Computed values

Compound; Symmetry; Functional; Result
Ca3Mg2Ge4; C2/m; SevenNet-0 (machine-learned potential); "G_H 15.18 GPa; Hill Young's modulus E_H 40.94 GPa; Poisson's ratio (Hill) 0.348; longitudinal wave velocity of the polycrystalline aggregate 4.274 km s⁻¹; transverse elastic wave velocity in the polycrystal 2.061 km s⁻¹; Debye temperature from elastic wave velocities 240.1 K"
SrGeH6; R-3m; DFT-PBEsol; "G_H 22.48 GPa; Hill Young's modulus E_H 57.56 GPa; second-order elastic constant C11 82.06 GPa; second-order elastic constant C12 21.98 GPa; second-order elastic constant C13 10.78 GPa"